DFT results

| formula | case | method | largest Cl–Ge–O bond angle [°] |
|---|---|---|---|
| gaseous GeCl3(OPh)⁻ | doublet, anion of: trichloro(phenoxy)germane | ωB97X-D3(BJ) | 103 |